| Formula | Symmetry | System | Theory | Remark | Result | measured |
|---|---|---|---|---|---|---|
| Ni1 W5 | Cmmm, orthorhombic | pressurized to 7.5 GPa | LDA | - | mean density of states in a window of roughly ±0.2 eV centred on E_F 0.796 states/eV per atom | - |
| Hf1 O8 Ti3 | P2/m, monoclinic | biaxial ε_∥ = -0.5%, (100) plane | GFN1-xTB (tight binding) | - | cell volume per atom 9.7 Å³ per atom | - |
| lead(II) oxide (PbO) | - | 2D sheet, biaxial strain ε_∥ = +0.5% | PBE | - | ionization energy 4.07 eV | - |
| Ga3PAs2 | Cc | +2.25% biaxial strain in the (010) plane | LDA | - | hole conductivity effective mass (directional harmonic mean) 0.084 m_0; E_strain 11.19 meV atom⁻¹; average in-plane stress (tensile positive) 3.641 GPa | - |
| molybdenum mononitride (MoN) | P63/mmc, hexagonal | - | revTPSS | doubtful: it includes the strain energy of another functional's geometry | E − E(P63mc) 11.92 meV atom⁻¹ | - |
| Al5 Cu1 W2 | P4/mmm, tetragonal | under uniaxial strain of +1.6% in the [100] direction | r2SCAN | - | mean density of states in a window of roughly ±0.2 eV centred on E_F 0.096 states/eV per atom; E_strain 1.997 meV atom⁻¹; σ (uniaxial, tension positive) 3.054 GPa | - |
| Ba1 Ca1 O4 Ti1 | I4mm, tetragonal | biaxial ε_∥ = +0.8%, (100) plane | PBEsol | - | c lattice constant 12.79 Å; D_calc 4.902 g/cm3; mean nearest-neighbour (NN) spacing 2.121 Å; smallest first-neighbour distance of barium 2.518 Å; distance from barium to the furthest atom in its first coordination sphere 2.815 Å; out-of-plane strain ε_⊥ for the (100) orientation -0.464 % | - |
| Cl1 Ga1 Te1 | - | 2D sheet | rSCAN | - | ionization energy 6.93 eV | - |
| Be4 S5 Se3 | P1, triclinic | - | r2SCAN+D3(BJ)-ATM | - | calculated E_gap 0.99 eV | - |
| copper indium diselenide (CuInSe2) | Pmn21, orthorhombic | biaxial ε_∥ = -2%, (010) plane | PBE | - | unit-cell parameter a 4.108 Å; cell length b 8.516 Å; c lattice constant 5.726 Å; D_calc 5.576 g/cm3; mean nearest-neighbour (NN) spacing 2.469 Å; smallest first-neighbour distance of selenium 2.399 Å | unstrained CuInSe2 (chalcopyrite, I-42d): density 5.77 g/cm³ |
| Cu1 K5 Se3 | P-62m, hexagonal | - | r2SCAN | doubtful | hole conductivity effective mass (directional harmonic mean) 4.964 m_0 | - |
| ZrV | Cmmm | - | WC | not the ground state | magnetic moment 0.45 μ_B/atom | - |
| HfZr2CN2 | P3m1 | - | PBEsol | - | cell volume per atom 12.0 Å³ per atom | - |
| Ag5 O6 Pb2 | P-31m, trigonal | -3.6% strain along [0001], no Poisson relaxation | PET-OMat-S (machine-learned potential) | - | E_strain 11.44 meV atom⁻¹; σ (uniaxial, tension positive) -6.524 GPa | - |
| LaYCr2O6 | R3 | at 5 GPa | r2SCAN | doubtful | effective mass of electrons 0.96 m_0 | - |
| Mg2SbBr | P-6m2 | - | PBEsol | - | D_calc 3.525 g/cm3; mean nearest-neighbour (NN) spacing 2.825 Å; unit-cell parameter a 4.893 Å; c lattice constant 5.687 Å; avg. 1NN shell distance (Mg site) 2.827 Å | - |
| In2GaP3 | Imm2 | +1.6% uniaxial strain along [010], other dimensions held | PBE | - | effective mass of electrons 0.07 m_0 | - |
| C4 Mo2 Si1 Ti1 | P3m1, trigonal | ordered P3m1 structure with 30% unlike-atom pairs | SevenNet-l3i5 (machine-learned potential) | - | E_form 0.12 eV/atom | - |
| Au7 Li1 O4 | C2/m, monoclinic | - | AM05 | - | calculated minimum direct band gap 0.432 eV | - |
| Co1 Cu5 | P4/mmm, tetragonal | - | r2SCAN | - | mean density of states in a window of roughly ±0.2 eV centred on E_F 0.388 states/eV per atom; spin polarization around the Fermi energy -31.78 %; largest on-site spin moment 1.913 μB | - |
| Ca2 Cr1 Ni1 O5 | Ima2, orthorhombic | - | r2SCAN | - | magnetic moment 0.44 μ_B/atom | - |
| Al1 I2 Nb1 P2 | P2/m, monoclinic | - | PBE+D3(BJ) | - | average nearest-neighbor distance at the 4-coordinate Al site 2.390 Å | - |
| In6Se5S | Cm | - | r2SCAN+D3(BJ) | - | cell volume per atom 29.1 Å³ per atom | - |
| Al1 C2 Mg1 Zr4 | P-6m2, hexagonal | - | PET-OMat-S (machine-learned potential) | - | lowest Γ-point phonon frequency excluding acoustic modes (imaginary reported as negative) 49.38 cm⁻¹ | - |
| SnSiO4 | P21/c | +1.2% biaxial strain in the (001) plane | r2SCAN | - | effective mass of electrons 0.31 m_0 | - |
| Fe4 La1 Si4 Ti1 | C2/m, monoclinic | under uniaxial strain of +1.5% in the [010] direction | PBE | - | mean density of states in a window of roughly ±0.2 eV centred on E_F 0.897 states/eV per atom; E_strain 1.325 meV atom⁻¹; σ (uniaxial, tension positive) 2.163 GPa | - |
| Al1 B2 N3 | R32, rhombohedral | - | SevenNet-0 (machine-learned potential) | doubtful: it includes the strain energy of another functional's geometry | E_form -0.88 eV/atom | - |
| Co3 Ta1 Ti2 | Cm, monoclinic | under uniaxial strain of -1.6% in the [001] direction | PET-OMat-S (machine-learned potential) | - | cell volume per atom 13.6 Å³ per atom | - |
| Hf2TiVO8 | Pm | +0.75% biaxial strain in the (010) plane | PBEsol | - | distance from hafnium to the furthest atom in its first coordination sphere 2.163 Å; out-of-plane strain ε_⊥ for the (010) orientation -0.584 % | - |
| Nb2CuAl | Pmmm | - | r2SCAN | - | unit-cell parameter a 2.830 Å; cell length b 4.017 Å; c lattice constant 5.538 Å; D_calc 7.287 g/cm3; mean nearest-neighbour (NN) spacing 2.747 Å; smallest first-neighbour distance of aluminum 2.769 Å | - |
| γ′-Pt3Al | - | - | EAM (force field) | without LO-TO splitting | highest Γ-point phonon frequency 274 cm⁻¹ | - |
| Fe1 Ru1 Si4 | R-3m, rhombohedral | - | PET-OMat-S (machine-learned potential) | - | bulk modulus 172 GPa | - |